DFT results

* one sodium atom on an unsupported 1H-MoS2 monolayer with two neighbouring sulfur vacancies on the upper side: RPBE on r2SCAN+rVV10 geometries (remark: the same calculation in r2SCAN+rVV10 missed its lab check) E_bind at the most favourable binding site, free-atom reference, positive when bound 2.03 eV, relative energy of the permeation transition state (reference: isolated atom) 4.70 eV, relative energy of the deepest site (zero: adatom on pristine sheet) -1.16 eV, transition-state energy of through-layer migration, adatom on the pristine layer as reference 5.57 eV
* In-substituted polar orthorhombic ZrO2 with In on 12.5% of cation sites and 3.12% of the O sites vacant to compensate it, fully relaxed, one Zr28In4O62 SQS, uniform shift-across (SA) switching path through Pbcm, O passing through the cation planes: LDA (remark: the same calculation in r2SCAN+rVV10 missed its lab check; real films switch at far lower fields) ideal coercive field from the steepest point of the switching energy profile, forward 14.7 MV/cm, ideal coercive field from the steepest point of the switching energy profile, backward 15.1 MV/cm
* gas-phase reaction Nb(OEt)5 → NbH(OEt)4 + MeCHO: transition-state theory on ωB97M(2)//PBE0-D3(BJ) (remark: not checked against measurements; the saddle lies below the separated products) log10 of the first-order rate coefficient at the high-pressure limit, in s⁻¹, at 200 °C -5.7, log10 of the first-order rate coefficient at the high-pressure limit, in s⁻¹, at 300 °C -2.4, log10 of the first-order rate coefficient at the high-pressure limit, in s⁻¹, at 400 °C 0.0
* InGaZnO4 (amorphous, quench rate = 3 K/ps), O atom (bonded to 2 Ga and 1 Zn; 3.94 Å from the defect) at an O vacancy (charge +2; the missing O was bonded to 1 In, 1 Ga and 2 Zn; nearest metals Zn at 2.1 Å, Zn at 2.2 Å, Ga at 2.2 Å, In at 2.3 Å and Ga at 2.9 Å): LAK on r2SCAN geometries (remark: such values missed their lab check; a learned potential made the glass) ¹⁷O C_Q -4.33 MHz
* reaction Ti(N(CH3)2)4* → Ti(N(CH3)2)3* + N(CH3)2* on Si-terminated C54-TiSi2(111) precovered with 8.8 Si per nm², surface cell area 1.82 nm²: RPBE//rev-vdW-DF2 (remark: this method puts whole depositions too far uphill; the surface itself rearranges; the search may have missed a lower arrangement of the layer) reaction energy at infinite separation of the adsorbed species -0.07 eV
* a-Ta2O5 with an OH site density of 4.7 sites/nm², reaction O-H* + HfCpCl3 → O-Hf(C5H5)Cl2* + HCl (HfCpCl3 = trichloro(cyclopentadienyl)hafnium), cell footprint 1.27 nm², gas pressure set to 10 Pa: transition-state theory on optB88-vdW//r2SCAN+rVV10 (remark: r2SCAN+rVV10 missed its lab check on sticking probabilities; includes a surface proton's move; one patch of a glass that a learned potential made; other bonds change too; the slab has a lower form; with estimated vibrations) Arrhenius activation energy of the reaction from the adsorbed state at 250 °C 0.71 eV, log10 of the first-order rate constant for reaction of the adsorbed species, in s⁻¹, at 250 °C 5.8
* gas-phase reaction BCl2(dmp) → BCl2 + dmp, dmp: 3-dimethylaminopropyl: a collision-limit estimate on ωB97M-V//PBE0-D3(BJ) (remark: not checked against measurements) log10 of the upper limit to the high-pressure-limit rate constant (s⁻¹) at 200 °C -37.7, log10 of the upper limit to the high-pressure-limit rate constant (s⁻¹) at 300 °C -27.3, log10 of the upper limit to the high-pressure-limit rate constant (s⁻¹) at 400 °C -20.0
* gaseous TaO2Cl, name: chlorodioxotantalum: ωB97M-V//ωB97X-D3(BJ) (remark: not checked against measurements) vertical ionization energy 10.82 eV, AIE 10.49 eV, electron affinity at the fixed neutral geometry 2.62 eV, EA_ad 2.77 eV, VDE (anion) 2.98 eV
* Pt(MeCp)Me3 adsorbed on fluorinated monoclinic ZrO2(-111), with 18.0 F per nm², intact molecule, surface coverage 0.75 nm^-2: HSE06-D3//r2SCAN+rVV10 (remark: not checked against measurements; the surface is metastable, as it has a lower form; a bond of the surface opens) adsorption energy E_ads (negative = exothermic) -0.96 eV
* surface reaction NH3* + F* ⟶ NH2* + HF* on the Rh(211) slab: harmonic transition-state theory on optB88-vdW//rev-vdW-DF2 (remark: the same calculation in rev-vdW-DF2 missed its lab check on barriers) log10 of the reverse rate coefficient in s⁻¹ per surface site at 300 °C, for unit coverages of the reacting species 8.5
* bare TiN(100), reaction SiMe3(NEt2) → C7H18NSi* + H* (by C-H scission, on the surface's metal atoms; SiMe3(NEt2) = (diethylamino)trimethylsilane), 1.16 nm² cell: RPBE//r2SCAN+rVV10 (remark: not checked against measurements) reaction energy from the separated reactants to the adsorbed products, with the surface annealed 1.73 eV
* α-cristobalite SiO2(101) with 4.9 single silanols per nm², surface O atom (bonded to H and Si, and to Hf of the adsorbate; level with the adsorbate-free surface's top heavy atom) beside the adsorbed product of the step Hf-O-H* + GaMe3 → Hf-O-GaMe2* + CH4 (earlier: HfCl4 binds at O-H and loses Cl as HCl, then H2O replaces the grafted group's Cl with OH, releasing HCl (three times)), coverage 0.61 per nm²: HSE06 ΔSCF on r2SCAN+rVV10 geometries (remark: its lab check passed, but had no case like this; the product may have lower forms) oxygen 1s ionisation energy referred to the adsorbate-free surface's vacuum level after calibration against a single measured line 539.68 eV, O 1s relative binding energy (substrate line set to zero) 1.73 eV
* amorphous In-Ga-Zn oxide (In:Ga:Zn = 5:1:3), O atom (bonded to 3 In and 1 Zn; 1.74 Å from the defect) at an O vacancy (charge 0; the missing O was bonded to 4 In; nearest metals In at 1.7 Å, In at 1.9 Å, In at 2.1 Å, In at 2.6 Å and Zn at 3.2 Å): HSE06 on r2SCAN geometries (remark: such values missed their lab check; a learned potential made the glass; it may ionize in a larger cell; the sign means little, as η is near 1) ¹⁷O C_Q -2.98 MHz
* amorphous In-Ga oxide (In:Ga = 3:1), In atom (bonded to 6 O; 2.21 Å from the defect) at an O vacancy (charge +2; the missing O was bonded to 2 In and 2 Ga; nearest metals In at 2.2 Å, Ga at 2.4 Å, In at 2.5 Å, Ga at 2.6 Å and Ga at 3.4 Å): LAK on r2SCAN geometries (remark: such values missed their lab check, which had only other elements; a learned potential made the glass; includes a lasting rearrangement of the glass) nuclear quadrupole interaction constant C_Q(¹¹⁵In) -175 MHz
* bare NiSi(010), in the setting Pnma, whose b is the shortest axis, Cl atom (in Cl2HSi; bonded to Si) of reacted SiHCl3 (split into Cl2HSi (on Ni and Si) and Cl (on Si)), coverage 0.89 per nm²: PBEsol ΔSCF on r2SCAN+rVV10 geometries (remark: not checked against measurements; the thin slab distorts; the surface is metastable, as it has a lower form; other products may be lower) Cl 2p3/2 binding energy shift relative to Cl bonded to Si in gas-phase SiHCl3 (work function of the adsorbate-free surface added) -2.38 eV
* monoclinic HfO2(001) on amorphous SiO2, Hf atom (bonded to 6 O at 1.90 to 2.64 Å; 2.5 Å from the defect's centre; 0.8 Å into the monoclinic HfO2 from the interface) at an O vacancy (charge +1; spin moment 1 μB; 2.6 Å into the monoclinic HfO2 from the interface) in a stack: PBEsol ΔSCF on HSE06 geometries (remark: atoms' shifts narrowly missed their lab check; one small model of the interface; includes a move of the unpaired electrons, which photoemission may not show; the frozen core made Hf's shifts 21% too large in test molecules) final-state component of the Hf 4f CLS vs. the same atom in the defect-free cell -0.22 eV
* monoclinic hafnium(IV) oxide (P21/c, No. 14), tantalum-for-hafnium substitution, charge -1, spin 1, about C1 symmetry, nucleus: Ta with 7 O at 2.10 to 2.26 Å, part of the defect and with the most spin: HSE06 (remark: transition-metal guests' couplings missed their lab check; much of the isotropic part may be the PAW potential's error; the PAW potential made test molecules' isotropic parts too large; the orbital term is left out, and may be large; the isotropic part lacks core polarization; in a test radical the isotropic part was over 25% off the all-electron value) ¹⁸¹Ta principal hyperfine constant of smallest magnitude -392 MHz, ¹⁸¹Ta principal hyperfine constant of second-largest magnitude -432 MHz, ¹⁸¹Ta hyperfine tensor principal value of largest magnitude -469 MHz
* beta-trisilicon tetranitride, technetium-for-silicon substitution, ground-state structure at each charge state q: r2SCAN (remark: not checked against measurements) algebraically smallest eigenvalue of P_ij, the elastic dipole tensor, in the -1 charge state with E_F at the valence-band edge (positive if the crystal expands) 6.1 eV, middle principal elastic dipole moment at charge -1, Fermi level at VBM (sign convention: positive expands the crystal) 16.8 eV, most positive principal value of the elastic dipole tensor for charge state -1, Fermi level pinned at the VBM (positive for an expansive defect) 18.3 eV
* Cu2O(100) surface bearing 5.6 bridging OH groups per nm², representing the native oxide of copper, reaction O-H* + HfCl4 → O-HfCl3* + HCl at a full inhibitor layer of 3-hexyne (bound by hexyne + H* → C6H11*; 2.8 per nm²), less one molecule per cell,, 1.43 nm² supercell: r2SCAN+rVV10 (remark: an unconfirmed saddle; other bonds change too) r‡(H–Cl) for the reacting atoms 1.38 Å, r‡(Hf–O) for the reacting atoms 2.00 Å, r‡(O–H) for the reacting atoms 1.53 Å, r‡(Hf–Cl) for the reacting atoms 2.91 Å
* iridium (Ir) (Fm-3m, No. 225), freestanding 1.16 nm thick membrane with (100) surface orientation, made, thickness: 6 atomic layers, adsorbate: F (ordered, top side only), coverage: 6.7 atoms/nm²: PBEsol on rescaled r2SCAN geometries (remark: not checked against measurements) energy of adsorption per fluorine atom from 1/2 F2, negative when bound, neglecting zero-point vibrations -2.66 eV
* single Rh adatom on bare wurtzite ZnO(10-10): transition-state theory on rev-vdW-DF2 with r2SCAN+rVV10's prefactor (remark: the same calculation in r2SCAN+rVV10 missed its lab check on barriers) k_hop,2 per path, second-easiest direction (T = 25 °C) 1.8e-05 s⁻¹, k_hop,2 per path, second-easiest direction (T = 100 °C) 0.049 s⁻¹, k_hop,2 per path, second-easiest direction (T = 250 °C) 400 s⁻¹, k_hop,2 per path, second-easiest direction (T = 400 °C) 60000 s⁻¹
* aqueous equilibrium [WO3(OH)]⁻ + Cl⁻ + H2O + H⁺ ⇌ [WO2Cl(OH)2(H2O)]⁻: PBE0-D3(BJ)/SMD//B3LYP-D4 with no outer waters and a literature proton hydration energy (remark: not checked against measurements, and ωB97M-V/SMD's mean absolute error on binding constants is 8.1 log units) decimal logarithm of the equilibrium constant K at 25 °C 6.1
* rhodium aluminide (RhAl) (Pm-3m, No. 221), atomic site-swapping disorder, long-range order parameter S = 0.00, with 1 fully ordered and 0 fully disordered: r2SCAN on PBEsol geometries (remark: the lattice partly rebuilt itself on relaxing; a cell changed shape, which a film might not allow; not fully relaxed) rough proportion of the projected density of states (PDOS) at the Fermi energy due to rhodium 95 %, rough proportion of the projected density of states (PDOS) at the Fermi energy due to aluminum 5 %
* ZrO2 with the monoclinic P21/c structure, Fe acceptors on 6.25% of the cation sublattice, O-site vacancies (1.56%) providing charge compensation, σ = 0, single SQS configuration, Zr30Fe2O63: r2SCAN (remark: not checked against measurements) smallest of the three pseudocubic lattice parameters 5.153 Å, length of the middle pseudocubic axis 5.198 Å, long-axis lattice parameter of the pseudocubic cell 5.331 Å